Calculated properties

With HSE06, we obtain for tetragonal In1 Mn1 Zr2 in P4/mmm (P = 7.5 GPa) a density of states within about 0.2 eV of the Fermi level of 0.476 states/eV per atom, a spin polarisation near the Fermi level of -14.67 % and a largest spin moment on one atom of 4.357 μB.